At the LAK on r2SCAN geometries level, a Zn atom (bonded to 4 O; 3.45 Å from the defect) at an O vacancy holding one H (charge +1; as H on metal; the missing O was bonded to 4 Zn; nearest metals Zn at 2.0 Å, Zn at 2.0 Å, Zn at 2.0 Å, Zn at 3.0 Å and Zn at 3.4 Å) in non-crystalline In–Ga–Zn oxide with [In]:[Ga]:[Zn] = 1:1:4 (remark: such values missed their lab check; a learned potential made the glass; the sign means little, as η is near 1) shows a quadrupole coupling C_Q of ⁶⁷Zn of 32.6 MHz.

According to HSE06 on r2SCAN geometries, a Zn atom (bonded to 4 O; 2.24 Å from the defect) at an O vacancy (charge +2; the missing O was bonded to 1 Ga and 3 Zn; nearest metals Ga at 2.1 Å, Zn at 2.2 Å, Zn at 2.2 Å, Zn at 2.2 Å and Ga at 3.0 Å) in amorphous Ga-Zn oxide (Ga:Zn = 1:1) (remark: such values missed their lab check; a learned potential made the glass; includes a lasting rearrangement of the glass) has a quadrupole coupling C_Q of ⁶⁷Zn of -18.7 MHz.